First-principles data

We ran linear response in PBEsol on PtTi₆Ge (space group Pm-3) and found that its electron-phonon coupling constant is 0.58.
We ran linear response in PBEsol on NaCaAl4 (space group F-43m) and found that its electron-phonon coupling constant is 0.64.
When PtPdLa₂Ge₆ (space group P4mm) is calculated with linear response in PBEsol, the electron-phonon coupling constant is 0.32.
We ran linear response in PBEsol on CaRh6As4 (space group P-6m2) and found that its electron-phonon coupling constant is 0.44.
When Bi₂Cd₂Rb (space group I4/mmm) is calculated with linear response in PBEsol, the electron-phonon coupling constant is 0.78.
We ran linear response in PBEsol on ThPb (space group Fm-3m) and found that its electron-phonon coupling constant is 0.10.